First-principles data

[r2SCAN+rVV10 with HSE06 band edges] tetragonal Ba4Bi2O (I4mm), antisite oxygen on the bismuth sublattice, 2a site at x = 0, y = 0, z = 0.53, growth conditions giving the lowest defect formation energy: formation energy ΔE_f with the Fermi level at the center of the bandgap = 1.04 eV
[r2SCAN] O-form phosphorus pentoxide, temperature: 300 K: phonon frequency at 50% of cumulative κ_lat (grain size 100 nm) = 152 cm^-1, phonon frequency at 90% of cumulative κ_lat (grain size 100 nm) = 434 cm^-1
[HSE06] rhombohedral Bi2TeS2 (R3m), tin incorporated on the bismuth sublattice, at (0, 0, 0.21), Wyckoff 3a: (-1/+1) defect level above the top of the valence band = 0.75 eV, (-1/+1) defect level below the bottom of the conduction band = 0.41 eV
[HSE06 + SOC] In0.375Ga0.625P0.375Sb0.625–Zn0.75Cd0.25Se heterointerface, coherently strained to (110)-oriented InP (remark: this method failed a lab check: barrier for electrons): CBM of Zn0.75Cd0.25Se relative to In0.375Ga0.625P0.375Sb0.625 = -0.324 eV